Simulation summary

the gas-phase dissociative ionization e⁻ + Ti(MeCp)Cl3 → TiCl3 + MeCp⁺ + 2 e⁻ | ωB97M-V//ωB97X-D3(BJ) (remark: not checked against measurements; a ground state's spin is unsure) | thermochemical threshold Eth(0 K): 10.98 eV
dissociative electron attachment to gas-phase OAc yielding CH3CO⁻ + O, parent molecule: the neutral radical of the acetato ligand | r²SCAN-D4//ωB97X-D3(BJ) (remark: not checked against measurements) | thermochemical threshold Eth(0 K): 4.45 eV